First-principles data

A substitutional Ga impurity at the Al site (Ga_Al) (site 3 of 3) in Al5Ni4Ru (#123) (1/20 substitution) was studied in vdW-DF2, where its substitutional energy equals 1.0 eV.
The (11-20) surface plane of LiSe2Zr (#164) (11.0 Å slab) was studied in r2SCAN, where its avg. NN distance rNN equals 2.620 Å, its film thickness (nucleus to nucleus) equals 9.786 Å and its minimum nearest-neighbour distance equals 2.557 Å.
CuGaSeTe (#24) was studied in PBEsol, where its K0 equals 63 GPa.
A nanosheet of BrSbTe (#156) (1-layer) was studied in rVV10, where its cleavage energy equals 0.4 J/m^2.
TaNb3W5 (Imm2) was studied in PET-OMat-S (machine-learned potential), where its modulus of rigidity (Hill average) equals 76.47 GPa, its VRH Young's modulus equals 206.9 GPa, its highest Gamma-point phonon wavenumber of the calculated cell equals 229.9 1/cm, its mixing energy relative to Nb4W5 and Ta4W5 in the I4/mmm structure equals -0.350 meV per atom, its VRH Poisson's ratio equals 0.353 and its polycrystalline longitudinal elastic wave velocity vl equals 4.744 km s⁻¹.
The (1 0 1) surface plane of AuNb8 (#139) (9.5 Å slab) was studied in PBEsol, where its density of states N(E) averaged over approximately EF ± 0.2 eV equals 1.124 states/eV per atom.
The (1 0 0) surface plane of Ag2InZn (#139) (4.1 Å slab) was studied in r2SCAN (remark: doubtful), where its vacuum work function equals 4.0 eV.
Within r2SCAN+D3(BJ), GaPSe4 (#112) is found to have a unit cell dimension a of 6.101 Å and a lattice parameter c of 8.892 Å.